Computed values

| crystal | symmetry | theory | result |
|---|---|---|---|
| Th2C7 | P-3m1, #164 | r²SCAN | energy of formation 0.0 eV per atom |
| Na2BaH3Cl | I4mm, #107 | rev-vdW-DF2 | density 2.64 g/cm³ |
| PtGaSi | F-43m, #216 | r²SCAN | density 9.73 g/cm³; energy above competing phases 25 meV/atom; cohesive energy 4.93 eV/atom; states at Fermi level 0.35 per eV per atom |
| InSnTeI | Pmn21 | the Wannier-Mott model (on r²SCAN's masses and permittivity) | radius of the exciton by the Wannier-Mott model 50.7 Å; binding energy of the exciton by the Wannier-Mott model 0.010 eV |
| beta-ZrSb2 | - | r²SCAN+rVV10, for the best-conducting or the mean polarisation | energy of the lowest plasmon for the best-conducting or the mean polarisation 16.94 eV |
| BaHgGe | P-6m2, #187 | r²SCAN | share of sunlight that a flat surface absorbs 53 %; plasmonic quality −ε1/ε2 at 633 nm 0.38; reflectance at 633 nm 55 %; transmittance of daylight through a film 10 nm thick 41 % |
| KCaICl2 | Cmcm, #63 | r²SCAN+rVV10 | density-of-states mass of the electrons 1.24 mₑ; electron mass in the lightest direction 0.53 mₑ; electron mass in the heaviest direction 2.65 mₑ; electrons' distance to the next band at their edge 0.20 eV; density-of-states mass of the holes 3.33 mₑ; hole mass in the lightest direction 0.37 mₑ |
| SrPbCl4 | Pmn21 | r²SCAN+rVV10 | volume 26 Å³ per atom |